glassy (ZnO)0.519(In2O3)0.235(SiO2)0.247
functional: r²SCAN+rVV10
remark: a learned potential made the glass
density: 5.450 g/cm³
Young's modulus: 89.8 GPa
mean coordination of the cations: 4.69
mean bond length: 2.002 Å
formation energy: -1.98 eV/atom

non-crystalline Zr₁₉.₆La₈.₄Nb₅.₇O₆₆.₂
functional: r2SCAN
remark: a learned potential made the glass
static dielectric constant: 25.7

non-crystalline GeSiTe (atomic ratio Ge:Si:Te = 18:20:62)
functional: r²SCAN with HSE06's shift
remark: a learned potential made the glass; this method failed a lab check: Tauc gap, between like materials
calculated Tauc gap: 0.820 eV

amorphous Si36Mg25Y24La15 oxide
functional: r2SCAN
remark: a learned potential made the glass
formation energy: -3.283 eV/atom

a-CoFeSiB (atomic ratio Co:Fe:Si:B = 40:20:14:26)
functional: r2SCAN
remark: a learned potential made the glass
density: 7.153 g/cm³
mean coordination: 11.6
mean bond length: 2.382 Å
formation energy: -0.0884 eV/atom

non-crystalline Zr₂₄.₂Y₇.₃Hf₃.₁O₆₅.₅
functional: r²SCAN with HSE06's shift
remark: a learned potential made the glass
calculated Tauc gap: 5.13 eV
refractive index at 633 nm: 2.138

non-crystalline Zr–La–O–N (35.3 at.% Zr, 2.7 at.% La, 37.3 at.% O and 24.8 at.% N)
functional: r²SCAN with HSE06's shift
remark: a learned potential made the glass
calculated Tauc gap: 3.20 eV
refractive index at 633 nm: 2.491

non-crystalline In₂₉.₈Sn₆.₆Ga₂.₃O₆₁.₃
functional: r²SCAN+rVV10
remark: a learned potential made the glass
density: 6.805 g/cm³
Young's modulus: 108 GPa
mean coordination of the cations: 5.67
mean bond length: 2.134 Å
formation energy: -1.80 eV/atom

amorphous Ga8Se57Te35
functional: r²SCAN with HSE06's shift
remark: a learned potential made the glass
refractive index at 1550 nm: 3.886

non-crystalline Hf₂₁Zr₁₂.₃O₆₆.₇
functional: r²SCAN+rVV10
remark: a learned potential made the glass
density: 7.975 g/cm³
Young's modulus: 154 GPa
mean coordination of the cations: 6.42
mean bond length: 2.117 Å
formation energy: -3.70 eV/atom

non-crystalline Hf₂₂.₁Al₈.₂Ta₃.₇O₆₅.₉
functional: r2SCAN
remark: a learned potential made the glass
static dielectric constant: 15.9

amorphous In20Ge9Se40Te31
functional: r²SCAN with HSE06's shift
remark: a learned potential made the glass
refractive index at 1550 nm: 3.387

amorphous Si80Mg13B7 oxynitride with 79% N
functional: r²SCAN+rVV10
remark: a learned potential made the glass
density: 2.882 g/cm³
Young's modulus: 194 GPa
mean coordination of the cations: 4.04
mean bond length: 1.771 Å
formation energy: -1.41 eV/atom

non-crystalline GeSbTeSe (atomic ratio Ge:Sb:Te:Se = 7:54:25:14)
functional: r²SCAN+rVV10
remark: a learned potential made the glass
density: 5.830 g/cm³
Young's modulus: 24.5 GPa
mean coordination: 2.82
mean bond length: 2.813 Å
formation energy: 0.0191 eV/atom

non-crystalline Si–Y–O–N (35 at.% Si, 3.9 at.% Y, 31.8 at.% O and 29.3 at.% N)
functional: r²SCAN+rVV10
remark: a learned potential made the glass
density: 2.974 g/cm³
Young's modulus: 143 GPa
mean coordination of the cations: 4.21
mean bond length: 1.788 Å
formation energy: -2.05 eV/atom

non-crystalline Si–O–N (41.6 at.% Si, 8.8 at.% O and 49.6 at.% N)
functional: r²SCAN+rVV10
remark: a learned potential made the glass
density: 2.996 g/cm³
Young's modulus: 234 GPa
mean coordination of the cations: 4.03
mean bond length: 1.730 Å
formation energy: -1.29 eV/atom

non-crystalline In₁₉Sn₁₀.₂Ga₅.₃Al₃.₄O₆₂
functional: r²SCAN+rVV10
remark: a learned potential made the glass
density: 6.250 g/cm³
Young's modulus: 111 GPa
mean coordination of the cations: 5.36
mean bond length: 2.067 Å
formation energy: -1.92 eV/atom

non-crystalline Sn₁₇.₉In₁₀.₂Si₇O₆₅
functional: r²SCAN with HSE06's shift
remark: a learned potential made the glass
calculated Tauc gap: 2.69 eV
refractive index at 633 nm: 1.951

non-crystalline Al₁₉.₉Ta₁₁.₃La₄.₃O₆₄.₅
functional: r²SCAN+rVV10
remark: a learned potential made the glass
density: 5.601 g/cm³
Young's modulus: 111 GPa
mean coordination of the cations: 5.27
mean bond length: 1.989 Å
formation energy: -3.22 eV/atom

non-crystalline Al₁₅.₇Sn₁₃.₇Zn₉.₈O₆₀.₈
functional: r²SCAN with HSE06's shift
remark: a learned potential made the glass
refractive index at 633 nm: 1.920

amorphous Ge30Te70
functional: a learned potential
density: 5.301 g/cm³
number density: 28.73 atoms/nm³
mean coordination: 2.718

non-crystalline SiC₀.₂₃N₀.₄₁ (mass density 2.700 g cm⁻³)
functional: r²SCAN with HSE06's shift
remark: a learned potential made the glass; this method failed a lab check: refractive index
refractive index at 633 nm: 3.161

non-crystalline Hf₁₆.₁Si₉.₇Ta₆.₅O₆₇.₇
functional: r2SCAN
remark: a learned potential made the glass
static dielectric constant: 12.3

non-crystalline AsTeSe (atomic ratio As:Te:Se = 26:29:45)
functional: r²SCAN with HSE06's shift
remark: a learned potential made the glass; this method failed a lab check: Tauc gap, between like materials
calculated Tauc gap: 1.05 eV

non-crystalline SiN:H (44 at.% Si, 25 at.% N and 31 at.% H, mass density 2.262 g cm⁻³)
functional: r²SCAN with HSE06's shift
remark: a learned potential made the glass; this method failed a lab check: refractive index
refractive index at 633 nm: 2.684

glassy Ga28As36S36
functional: r2SCAN
remark: a learned potential made the glass
static dielectric constant: 12.5

amorphous Al68Hf20Nb12 oxide
functional: r²SCAN with HSE06's shift
remark: a learned potential made the glass
calculated Tauc gap: 4.53 eV
refractive index at 633 nm: 1.883

amorphous Si40Se52Te8
functional: r²SCAN with HSE06's shift
remark: a learned potential made the glass; this method failed a lab check: Tauc gap, between like materials
calculated Tauc gap: 2.24 eV

amorphous Al52Hf27Sc16Si5 oxide
functional: r²SCAN with HSE06's shift
remark: a learned potential made the glass
calculated Tauc gap: 5.79 eV
refractive index at 633 nm: 1.872

non-crystalline Si–Ca–O–N (26.8 at.% Si, 12.6 at.% Ca, 49.7 at.% O and 10.9 at.% N)
functional: r2SCAN
remark: a learned potential made the glass
static dielectric constant: 8.04

amorphous Ge20In8Se72
functional: r²SCAN with HSE06's shift
remark: a learned potential made the glass
refractive index at 1550 nm: 2.529

non-crystalline Sn₁₇.₅In₁₀.₉Ga₈O₆₃.₅
functional: r2SCAN
remark: a learned potential made the glass
static dielectric constant: 14.2